formula & space group & method & enthalpy of mixing ΔH_mix from the F-43m end members ZnTe and CdTe [meV/atom] \\
\hline
cubic ordered Zn0.25Cd0.75Te & P-43m, #215 & DFT (PBEsol) & 6.781 \\
tetragonal ordered Zn0.5Cd0.5Te & P-4m2, #115 & bond-order (force field) & 5.563 \\
cubic ordered Zn0.75Cd0.25Te & P-43m, #215 & DFT (PBEsol) & 9.815 \\